DFT results

zinc-blende InBi(110), slab thickness = 11.8 Å
functional: PBEsol
electron affinity: 4.1 eV